- SrCaPt₆Ga₄ (P6/mmm, No. 191): SevenNet-0 (machine-learned potential) Debye temperature from elastic wave velocities 214.8 K
- Ru₅Rh (R32, No. 155), neutral vacant ruthenium site (next to 2 Rh and 10 Ru), calculated in a cell of 24 atoms: GGA-PBEsol average DOS within approximately ±0.4 eV of the Fermi level 0.950 states/eV per atom
- Al₂BP₃ (Cm, No. 8): DD-r²SCANH theoretical largest energy gap near the Fermi level 1.893 eV, theoretical electronic gap between occupied and empty levels 1.893 eV
- NbCo8 (Immm): r²SCAN magnetic moment 1.34 Bohr magnetons per atom
- SrMgIrO₆ (P312, No. 149): r²SCAN average DOS within approximately ±0.4 eV of the Fermi level 0.546 states/eV per atom
- Al2In2PAsSb2 (Amm2): OFR2 ΔHf -0.28 eV atom⁻¹
- Pb₄SnS₅ (C2/m, No. 12), chlorine on the sulfur site (next to 5 Pb and 1 Sn), 1 of 15 replaced: r²SCAN+rVV10 (remark: doubtful: it includes the strain energy of another functional's geometry) ΔE_sub -0.52 eV
- Pd₂Bi (Cmc2₁, No. 36): PET-MAD-S 1.6 (machine-learned potential) bulk elastic modulus 110 GPa
- Ta2Mo2Se5Te3 (P3m1), neutral Ta-on-Mo antisite (next to 6 Se), 36-atom cell: mBEEF average DOS within approximately ±0.4 eV of the Fermi level 0.368 states/eV per atom, spin polarization near EF -2.20 %, largest local spin magnetic moment μ_spin 0.512 μB
- Mg2Y3Sc (P4/mmm), neutral Sc-on-Mg antisite, 54-atom cell, from the pure elements: r²SCAN defect formation energy 0.46 eV
- NiAl₂O₄ (I4₁/amd, No. 141), carbon on the nickel site, 1 of 4 replaced: GGA-PBEsol average DOS within approximately ±0.4 eV of the Fermi level 0.292 states/eV per atom, spin polarization near EF -84.08 %, net spin magnetisation per cell 5.997 μB, largest local spin magnetic moment μ_spin 1.570 μB
- Sn₅Ge₇ (P4̄m2, No. 115), indium on the germanium site (site 4 of 4), 1 of 14 replaced: GGA-PBEsol ΔE_sub 0.35 eV